DFT results

compound, space group, theory, enthalpy of formation [eV per atom]
CaNi2Ga9, P6/mmm, r2SCAN, -0.27
CoMgF₅, P2₁/c, r²SCAN+U, -2.82
Ta3CSe3, R-3, r²SCAN+rVV10, -0.80
MnK₂Si₄O₁₀, P-1, r²SCAN+U, -2.87
Zn₄CsSbO₇, P6₃mc, r2SCAN, -1.67
Bi6MnTe10, R-3m, r²SCAN+rVV10, -0.30
C₇H₅N₃O, P2₁/c, r²SCAN+rVV10, 0.06
AuAsTeO₆, P-31c, r2SCAN, -0.78
InY, Pnma, r2SCAN, -0.58
PaScI₆, C2/m, r²SCAN+rVV10, -1.21
V₄C₃, R-3m, r2SCAN, -0.55
Cu₉YLa₂, R-3m, r2SCAN, -0.13
UHSe₂, R3m, r²SCAN+rVV10, -1.05
C₁₄H₁₄CdCl₂N₂O₄, P-1, r²SCAN+rVV10, -0.41
Pd₂Ni₂TiZrHfAs₄, Pm, r2SCAN, -0.82
SnRhNiLaP, P4/nmm, r2SCAN, -0.94
Cu₄Y₃B₄C₃, I4/mmm, r2SCAN, -0.40
CuCo₄Ti, F-43m, r2SCAN, -0.06
ScNaFr₂Br₆, Fm-3m, r²SCAN+rVV10, -2.02
Y₅SiS₄, I4/m, r2SCAN, -2.05
Al₃CoO₆, R3, r²SCAN+U, -2.83
PdNi₃Zr₂HfAs₄, Pm, r2SCAN, -0.84
NO₂RhF₆, P2/m, r²SCAN+rVV10, -1.22
Zn₂V₃, I4/mmm, r2SCAN, -0.09
Pu₂TlK₃Se₆, C2/m, r²SCAN+rVV10, -1.47
double perovskite ZrMgLa₂O₆, -, r2SCAN, -3.60
TiCoRhZn, F-43m, r2SCAN, -0.54
Ir₂Ni, C2/m, r2SCAN, 0.06
RhNi₂Ta₂, P4/mbm, r2SCAN, -0.38
L12 Pt₃Mn, -, r2SCAN, -0.52
ScKGeS₄, P2₁/m, r²SCAN+rVV10, -1.33
MgCoZn, Imma, r2SCAN, -0.09